{"compound": "CaMgBiH", "space_group": "P4/nmm", "method": "r2SCAN", "E_f [eV per atom]": -0.6}
{"compound": "LuZr3N4", "space_group": "Cmmm", "method": "PBEsol", "atomic volume [Å³/atom]": 12}
{"compound": "Zr3Nb5Pd2", "space_group": "Amm2", "method": "WC", "remark": "doubtful: it includes the strain energy of another functional's geometry", "alloy formation enthalpy from the Fmmm parent compounds Nb4Pd and Zr4Pd [meV per atom]": 74.22}
{"compound": "TiPt2Se6", "space_group": "P-3m1", "method": "rVV10", "N(E) within ~0.2 eV of EF [states/eV per atom]": 0.286}
{"compound": "Sc2AlN3", "space_group": "Pmmm", "method": "LDA", "E_f [eV per atom]": -2.0}
{"compound": "LaCu2P2", "space_group": "P-3m1", "method": "LDA (VWN)+SOC", "N(E) within ~0.2 eV of EF [states/eV per atom]": 0.596}
{"compound": "SrRhZnAl2", "space_group": "I4mm", "method": "HSEsol", "N(E) within ~0.2 eV of EF [states/eV per atom]": 0.467}
{"compound": "ordered Mg0.5Cd0.5S", "space_group": "P-4m2", "system": "-3.6% biaxial strain in the (001) plane", "method": "PET-OMat-S+D3(BJ) (machine-learned potential)", "elastic strain energy [meV per atom]": 9.719, "mean in-plane stress σ∥ (positive = tensile) [GPa]": -1.878}